Simulation summary

Formula; Symmetry; Method; Modulus of rigidity (Hill average) [GPa]; Hill Young's modulus E_H [GPa]; Elastic constant C11 [GPa]; Elastic constant C12 [GPa]; Elastic constant C13 [GPa]; Elastic constant C33 [GPa]
CdBeSSe; P3m1; MACE-MPA-0 (machine-learned potential); 22.85; 60.57; 72.28; 38.65; 45.17; 147.2